Calculated properties

With HSE06, we obtain for YScGe₂O₇ (space group #5) (-2.4% biaxial strain in the (001) plane) a cell volume per atom of 12.8 Å³ per atom.

Calculations on Nb₂Cr₃Mo (space group #166) (-1% biaxial strain in the (0001) plane) with rev-vdW-DF2 yield a mean density of states in a window of roughly ±0.2 eV centred on EF of 1.210 states/eV per atom.

With PBEsol, we obtain for BaCuZnAs₂ (space group #119) a mean density of states in a window of roughly ±0.2 eV centred on EF of 0.377 states/eV per atom, a Voigt–Reuss–Hill shear modulus of 26.50 GPa, an aggregate Young's modulus Y (VRH) of 69.50 GPa, a stiffness matrix element C11 of 122.3 GPa, a stiffness matrix element C12 of 26.19 GPa and a stiffness matrix element C13 of 51.79 GPa.

With LDA+U, we obtain for Gd₂Rh₆BC (space group #225) a net magnetization of 1.39 μ_B/atom.

With PBEsol on HSE06 bands with spin–orbit coupling, we obtain for CsCd₄P₃ (space group #123) a μn (directional avg., T = 300 K) of 81.45 cm2/V·s, a μe,ab (300 K) of 117.8 cm2/V·s, a 300 K electron mobility along the crystallographic c-axis of 8.790 cm2/V·s, a μp at 300 K (isotropic average) of 47.53 cm2/V·s, an in-plane (ab) hole mobility at 300 K of 33.59 cm2/V·s and a c-axis μp at 300 K of 75.42 cm2/V·s.

Calculations on Cs₂PbZn₂Se₄ (space group #12) (on the lattice of Cs2PbZn2S4) with PBEsol (remark: without LO-TO splitting) yield a highest-frequency Γ mode without LO–TO splitting of 247 cm^-1.

Calculations on PbCdSn2Se4 (space group P2/m) (+1.6% biaxial strain in the (001) plane) with PET-OMAD-S (machine-learned potential) (remark: without LO-TO splitting) yield a highest-frequency Γ mode without LO–TO splitting of 145 cm^-1.

With PBEsol, we obtain for L21 VNi₂Al (remark: doubtful: two programs disagree under PBEsol) a real part of the complex refractive index at 589 nm of 4.687.

In experiments on Ag2ZnGeS4 (tetragonal, I-42m), the band gap is 2.5 eV. With DD-PBE0, we obtain for Ag2ZnGeS4 (space group Pc) a calculated Eg^dir of 2.293 eV.

Calculations on HfLi (space group #129) with HSE06 (remark: doubtful) yield a mean Fermi speed of 3.710 10⁵ m/s.

Calculations on InB₄NAs₄ (space group #160) with r2SCANh yield a calculated Eg^dir of 0.971 eV.

Calculations on Cs₂KMoBrF₅ (space group #107) (+3% biaxial strain in the (001) plane) with GAM yield a net magnetization of 0.30 μ_B/atom.